At the ωB97M-V/SMD//B3LYP-D4 level, the third transition state in the aqueous cleavage of the Si-O bond of Si(OSiH3)2(NH2)-OSiH3 (a cluster model of silicon oxynitride) by HF (3 further explicit waters, etchant at 1 mol/L, associative path; at this point: 3 H transfers) shows a Wiberg bond index (WBI) for the Si-O bond to the departing group of 0.55, an IAO partial charge of the central Si of 1.82 e and a leaving-oxygen IAO charge of -1.02 e.

According to r2SCAN with HSE06 band edges + a hydrogenic model with r2SCAN's band mass, S<sub>As</sub> in CuAu-ordered Ga<sub>0.5</sub>Al<sub>0.5</sub>As (ordered alloy, under the most favorable growth conditions for the defect, Δμ_S = -1.84 eV and Δμ_As = -0.9 eV relative to the elemental phases) (remark: not checked against measurements) has a defect formation energy ΔH<sub>D</sub>,q (q = 0, E<sub>F</sub> = E<sub>V</sub>) of 1.50 eV.

At the ωB97X-D3(BJ) level, gaseous TaClBr4 (name: tetrabromochlorotantalum) shows a ZPVE of 0.133 eV, a lowest harmonic vibrational frequency of 38 cm-1 and a highest harmonic vibrational frequency of 378 cm-1.

At the DFT (PBEsol) level, the band of the C-H stretch of CH3 bonded to Si (one mode per cell) on amorphous SiO2 with 4.1 Si-CH3 per nm² (supercell cross-section 1.5 nm²) (remark: not checked against measurements; one small patch, and a learned potential made the glass) shows a surface-normal component of the infrared intensity per cell of 1.1 km/mol.

According to scalar-relativistic r2SCAN, a neutral C atom interacting with a neutral Rh atom in vacuum (lowest electronic state found, unrestricted calculation) has a ⟨S²⟩ value at R = 1 Å of 0.75, a ⟨S²⟩ value at R = 1.1 Å of 0.75, a ⟨S²⟩ value at R = 1.2 Å of 0.75, a ⟨S²⟩ value at R = 1.3 Å of 0.75 and a ⟨S²⟩ value at R = 1.4 Å of 0.75.

According to r2SCAN with HSE06 band edges, Ni on Al's site in InAl7N8 (Cm) (an ordered alloy, on the 2a site with 4 N neighbours at a mean 1.91 Å) (remark: such peaks were too low in GaN; this method missed its lab check on levels) has an emission maximum assuming radiative hole capture by a center of charge -1 of 1.82 eV.

According to r2SCAN + T-matrix and Boltzmann transport, Cr<sub>Si</sub> in zinc-blende Ge<sub>0.5</sub>Si<sub>0.5</sub> (ordered host lattice, charge-neutral defect, N↑ − N↓ = 2) (remark: this method missed its lab check; leaves out scattering by the defect's spin or reorientation; the real, disordered material conducts heat much less well) has a defect concentration for a 10% reduction in lattice thermal conductivity at 300 K of 3e+18 per cm³ and a defect concentration for a 50% reduction in lattice thermal conductivity at 300 K of 5.2e+19 per cm³.

At the r2SCAN+rVV10 level, wurtzite-phase Al<sub>0.67</sub>Sc<sub>0.33</sub>N in which arsenic occupies 4.17% of the anion positions (stress-free, Al<sub>32</sub>Sc<sub>16</sub>N<sub>46</sub>As<sub>2</sub> SQS supercell, one configuration, monodomain) shows a frozen-ion piezoelectric constant e33 of -0.54 C/m2, a piezoelectric tensor component e33, internal-displacement contribution of 2.57 C/m2 and an unrelaxed-ion elastic constant C33 of 369 GPa.

At the ωB97M-V/SMD//B3LYP-D4 level, the first intermediate in the aqueous cleavage of the Si-O bond of Si(OH)F2-OSi(OH)3 (a cluster model of SiO2) by HF2⁻ with NH4⁺ (3 further explicit waters, etchant at 1 mol/L, its parts already together, associative path; at this point: adduct) shows a Wiberg bond index (WBI) for the Si-O bond to the departing group of 0.67, an IAO partial charge of the central Si of 1.99 e and a leaving-oxygen IAO charge of -1.03 e.

At the ωB97M-V//PBE0-D3(BJ) level, the gas-phase reaction Mn(MeCp)(CO)3 + HF → MnF(CO)3 + MeCpH (remark: not checked against measurements; unsure, as CCSD(T) disagrees) shows a molar enthalpy of reaction, Δ_rH_m, at 298 K of 178.9 kJ mol⁻¹, a free energy change ΔG for the reaction at 298 K, 1 bar of 162 kJ mol⁻¹, a free energy change ΔG for the reaction at 500 K, 1 bar of 151 kJ mol⁻¹ and a free energy change ΔG for the reaction at 700 K, 1 bar of 140 kJ mol⁻¹.

At the CCSD(T)//ωB97X-D3(BJ) level, gaseous Bi(OMe)3 (name: trimethoxobismuth) (remark: not checked against measurements) shows a vertical IP of 9.86 eV, an adiabatic ionisation energy of 8.98 eV, an AEA of 0.66 eV and a vertical detachment energy of the anion of 2.28 eV.

According to r2SCAN meta-GGA, an O atom (bonded to 4 In; 2.90 Å from the defect) at an O vacancy holding one H (charge +1; as H on metal; the missing O was bonded to 4 In; nearest metals In at 2.2 Å, In at 2.2 Å, In at 2.3 Å, In at 2.3 Å and In at 3.4 Å) in non-crystalline In–Ga–Zn oxide with [In]:[Ga]:[Zn] = 10:1:1 (remark: not checked against measurements; a learned potential made the glass; without the cell's charged background, about 0.2 eV higher per unit of positive charge; with the core hole its sign may differ) has an O 1s binding energy shift in the initial-state approximation, relative to the O mean in the pristine film of 0.36 eV and a ΔE<sub>B</sub>(O 1s, initial state) with respect to the same site in the defect-free cell of 0.18 eV.

According to LAK on r2SCAN geometries, an O atom (bonded to 1 In, 1 Ga and 1 Zn; 3.66 Å from the defect) at an O vacancy (charge 0; the missing O was bonded to 2 Ga and 2 Zn; nearest metals Ga at 1.4 Å, Zn at 1.6 Å, Zn at 2.3 Å, Ga at 2.4 Å and Zn at 3.5 Å) in amorphous InGaZnO4 (remark: such values missed their lab check; a learned potential made the glass) has a NQCC C_Q for ¹⁷O of 4.60 MHz.

According to HSE06 hybrid DFT, La<sub>W</sub> in 2H-WS<sub>2</sub> (P6<sub>3</sub>/mmc, hexagonal) (remark: not checked against measurements) has a most positive stable charge state of 0.00 e.

At the ωB97M-V//r2SCAN+rVV10 level, the reaction Co(CO)3(NO) → Co(CO)2(NO)* + CO on amorphous Si<sub>3</sub>N<sub>4</sub> film surface with NH<sub>2</sub> and NH site densities of 4.3 and 4.3 nm⁻², respectively (simulation cell cross-section 1.16 nm²) (remark: r2SCAN+rVV10 missed its lab check on barriers; its edge-sharing tetrahedra may be unusually reactive; its electronic state is in doubt; one patch of a glass that a learned potential made; the adsorbed and transition states count from slightly different forms of the surface; the slab has a lower form) shows a reaction barrier from the adsorbed state of 0.95 eV.

According to HSE06 on r2SCAN+rVV10 geometries, a free-standing (110) film of 6 cation layers cut from tetragonal (P42/nmc) HfO2 (indexed on a 3.6 × 3.6 × 5.2 Å cell, at -1.5% biaxial strain, bare) (remark: this method missed its lab check; it may have no barrier to the lower form; only metastable; the k-mesh can miss a band edge) has an average bulk-referenced IP of the two surfaces of 9.14 eV.